| Formula | Symmetry | Case | Method | Remark | Ionisation energy [eV] | observed |
|---|---|---|---|---|---|---|
| ordered In0.5Ga0.5N | I-42d, No. 122 | (110) facet, 6.8 Å thin film | PBEsol | - | 5.37 | - |
| In2AlAs3 | P3m1 | (11-20) surface, 4.2 Å film | HSE06@PBE | - | 5.63 | - |
| InAl4As4Sb | Imm2, No. 44 | (010) facet, 8.2 Å thin film | LDA | - | 5.18 | - |
| InGaAlN3 | P21, No. 4 | (001) facet, 14.7 Å thin film | r2SCAN | - | 6.35 | - |
| ilmenite-type MgGeO3 | R-3 | (0001) surface, 9.2 Å film | RPBE | - | 5.75 | - |
| W3S5Te | Cm | sheet, 1 layer | LDA | doubtful | 5.34 | - |
| Hf2ZrSe3S3 | - | sheet | HSE06@PBE | - | 6.33 | - |
| GeSe2 | P-3m1, No. 164 | two-dimensional structure, 1L | r2SCAN | - | 5.80 | - |
| GaAl2P3 | Imm2, No. 44 | (010) facet, 5.8 Å thin film | PBE+D3(BJ) | - | 5.52 | - |
| ordered Ga0.5Al0.5N | - | (11-20) slab, ca. 8 Å thick | r2SCAN | - | 5.93 | - |
| HfSnO4 | Cmmm, No. 65 | (010) facet, 10.2 Å thin film | PBE | - | 7.16 | - |
| RuPdGe2 | P21, No. 4 | (100) facet, 4.9 Å thin film | PBEsol | - | 4.65 | - |
| diamond cubic Si | Fd-3m | (110) surface, 5.8 Å film, hydrogen-capped | revTPSS | - | 4.94 | - |
| HfNbO4 | Pmmn, No. 59 | (100) facet, 7.1 Å thin film | r2SCAN+SOC | - | 3.20 | - |
| t-ZrO2 | - | (100) facet, 3.6 Å thin film | HSE06 | - | 7.26 | - |
| Nb2O5 | Pmmn, No. 59 | (010) facet, 6.5 Å thin film | PBEsol | - | 5.58 | Nb2O5 (phase not stated): ionisation energy = 7.79 eV |
| InI | Cmcm | (010) surface, 18.7 Å film | r2SCAN+rVV10+SOC | - | 4.65 | - |
| ZnSe | - | (10-10) slab, about 14 Å thick, with sulfur in place of the outermost selenium | PBEsol | - | 5.78 | - |
| BiSbTe3 | R3m | sheet, 1 layer | HSE06 | doubtful | 5.44 | - |
| ordered Sb2Se2.5S0.5 | Pmn21, No. 31 | two-dimensional structure, layer count 2 | PBE+D3(BJ) | - | 5.09 | - |
| ordered Hf0.5Zr0.5O2 | P21/c, No. 14 | (010) facet, 9.8 Å thin film | PBE0@PBE | - | 9.25 | - |
| LiBeAs | - | (100) slab, ca. 9 Å thick, in the ordered crystal's own setting | PBE | - | 4.23 | - |
| GaAl5N6 | P31m, No. 157 | (10-10) facet, 14.1 Å thin film | WC | - | 5.87 | - |
| Ti2N2ClBr | Pmm2, No. 25 | two-dimensional structure, 1L | PBE+D3(BJ) | doubtful | 6.14 | - |